First-principles data

intermetallic Ni$_{5}$Al$_{2}$ (No. 66) by r²SCAN → n(Ni 3d) per atom summed over filled states 8.9, centroid of the occupied Ni 3d PDOS (E$_{F}$ = 0) -1.94 eV, n(Al 3p) per atom summed over filled states 2.4, centroid of the occupied Al 3p PDOS (E$_{F}$ = 0) -3.99 eV